Computed values

Compound  Space group  System  Theory  Remark  Result
Sn₂Ge₂SSe₃  Pm, No. 6  Tl_Sn (site 1 of 4), with 25% thallium  rVV10  -  mean distance between the dopant and its 3 nearest neighbours 3.072 Å; relative change in mean atomic volume 0.614 %
Mo₂SSe₂Te  P3m1, No. 156  I_Te, +1.5% biaxial strain in the (0001) plane, 1/4 doping  PBE+D3(BJ)  doubtful  mean distance between the dopant and its 3 nearest neighbours 2.779 Å
pyrargyrite (Ag₃SbS₃)  -  Ti_Sb, 1/4 substitution  DFT-LDA  -  mean distance between the dopant and its 3 nearest neighbours 2.284 Å; relative change in mean atomic volume -2.859 %
MoTaSe₂Te₂  P6̄m2, No. 187  P_Se, with 25% phosphorus  rev-vdW-DF2  doubtful: the cells may differ in a second way, such as a distortion that only some of them made, so their differences needn't come from the stated change  mean distance between the dopant and its 3 nearest neighbours 2.436 Å; relative change in mean atomic volume -3.244 %